First-principles data

Compound & System & Functional & Remark & Result \\
\hline
Mo(110) with 8.0 F per nm² on its terrace & etch step *MoOF2 + *F → MoOF3(g) (the Mo is an adatom, and takes F from the terrace), 1.12 nm² cell & RPBE//r²SCAN+rVV10 & not checked against measurements; the open-shell product is less sure & effective activation energy E$_{a}$,eff (largest uphill climb from any state to a later one, desorption included) 1.91 eV \\
Si(100)-(2×1), with one Cl on each dimer atom & etch step (*Si)2(*SiCl)Si• + XeF2(g) → (*Si)2(*SiCl)SiF + XeF(g) (the dangling bond taking F from XeF2), 1.18 nm² cell & HSE06-D3(BJ)//r²SCAN+rVV10 with a ωB97M-V cluster correction & r2SCAN+rVV10 missed its lab check on barriers; no saddle was found; semilocal DFT tends to lower or remove radicals' barriers & largest forward energy span between any two states of the reaction profile, including desorption 0.19 eV \\
Ru(0001) bearing 8.9 terrace F per nm² & etch step *RuOF2 + *F → RuOF3(g) (the Ru is an adatom, and takes F from the terrace), in-plane supercell area: 1.01 nm2 & r²SCAN+rVV10 & not checked against measurements; the open-shell product is less sure & effective activation energy E$_{a}$,eff (largest uphill climb from any state to a later one, desorption included) 4.02 eV \\
bare monoclinic HfO2(-111) & etch step *Hf + *OH + HCl(g) → *Hf-Cl + H2O(g) (HCl turning OH into H2O; once the site has reacted with 1 HCl), 1.31 nm² cell & ωB97M-V//r²SCAN+rVV10 & not checked against measurements; a barrierless path may exist; other bonds change too & effective activation energy E$_{a}$,eff (largest uphill climb from any state to a later one, desorption included) 0.59 eV \\
subsurface N migration toward the (111) surface of Ir & absorbed N (up to 2.15 Å deep) to adsorbed, each in its lowest-energy site, 1.7 atoms/nm² & BEEF-vdW on rescaled rev-vdW-DF2 geometries & - & overall classical barrier height (ZPE excluded) 0.11 eV \\
SiO$_{2}$(101) surface (α-cristobalite) bearing 4.9 OH/nm² as single silanols & reaction O-H* + SiMe2(NMe2)2 → O-SiMe2(NMe2)* + HNMe2 (first ligand exchange), 1.63 nm² simulation cell & r²SCAN+rVV10 & this method missed its lab check on barriers; a higher saddle may lie on the way; includes a rearrangement after desorption & maximum uphill energy along the full pathway through desorption, from any state to any later one 0.52 eV \\
Si(001)-(2×1):H surface with SB steps of the nonrebonded type, bare only at the reaction site & reaction Cl* + H* → HCl(g) (recombinative desorption) at two neighbouring atoms of a step's edge (Ge-Cl and Ge-H), 4.73 nm² simulation cell & HSE06-D3(BJ)//r²SCAN+rVV10 & r2SCAN+rVV10 missed its lab check on barriers; a spin crossing wasn't calculated; a state with two lone dangling bonds may have a lower, spin-polarized form; its electronic state is in doubt; the saddle may be that of another motion & maximum uphill energy along the full pathway through desorption, from any state to any later one 2.44 eV \\
migration of the B atom deeper into Rh at its (111) surface & 1.8 × 10¹⁴ B atoms/cm², from the preferred adsorption site to the preferred site up to 2.15 Å below the surface & r²SCAN+rVV10 on rescaled rev-vdW-DF2 geometries & not checked against measurements; the slab may have a lower magnetic state & overall classical barrier height (ZPE excluded) 1.32 eV \\